DFT results

| formula | space group | functional | result |
|---|---|---|---|
| LiGdPdSn | F-43m | DFT-r2SCAN | E above hull 0.0 meV atom⁻¹; cohesive energy of the solid 4.05 eV per atom; density ρ 8.39 g/cm³; formation energy per atom including spin-orbit coupling -0.815 eV per atom |
| NpLi2Rb2Se4 | #12 | r2SCAN+rVV10 | Np-site μ_spin magnitude (incl. SOC) 2.88 μB |
| NpY3Tl4Se8 | #166 | r2SCAN+rVV10 shifted to the HSE06 gap | calculated excess of the optical onset over the energy gap 0.11 eV; direct optical absorption onset E_onset at 10 μm⁻¹ 2.47 eV; linear absorption coefficient (direct transitions, 589 nm) 3.8 per μm; photovoltaic efficiency limit of a 0.5 μm film from direct optical transitions 22.3 % |
| TaPu3Rb3Se8 | #166 | r2SCAN+rVV10 | mean atomic volume 32 Å3/atom |